Calculated properties

diamond cubic Si (space group Fd-3m), defect pair of a substitutional Al impurity and a substitutional B impurity, net spin 0 μB at charge 0 and 1 μB at charge -1 by DD-r2SCAN (remark: such values missed their lab check) -> energy released on relaxing charge state 0 from the equilibrium geometry of charge state -1 to its own 0.01 eV, Huang–Rhys factor in charge state 0, starting from the geometry of charge state -1 0.43, effective phonon energy ħΩ in charge state 0, along the 0/-1 configuration coordinate 30 meV, energy released on relaxing charge state -1 from the equilibrium geometry of charge state 0 to its own 0.05 eV, Huang–Rhys factor in charge state -1, starting from the geometry of charge state 0 1.2, effective phonon energy ħΩ in charge state -1, along the 0/-1 configuration coordinate 43 meV
alpha-Al2O3, C on the Al site, net spin 0 μB at charge -1 and 1 μB at charge -2, in a metastable form at charge -1 by HISS (remark: it has rearranged away from the named sites; one charge is never the lowest (negative U); such values missed their lab check) -> energy released on relaxing charge state -1 from the equilibrium geometry of charge state -2 to its own 3.06 eV, energy released on relaxing charge state -2 from the equilibrium geometry of charge state -1 to its own 2.10 eV